Simulation summary

Ba₂Pa₂O₇ [No. 74] was studied in r2SCAN shifted to the HSE06 gap+SOC, where its direct absorption edge (α = 1 μm⁻¹) equals 5.17 eV, its computed onset energy in excess of the band gap Eg equals 0.68 eV, its direct absorption edge (α = 10 μm⁻¹) equals 5.97 eV, its direct optical absorption coefficient α at λ = 589 nm equals 0.00 per μm and its theoretical maximum power conversion efficiency of a 0.5 μm thick solar cell from direct absorption equals 0.0 %.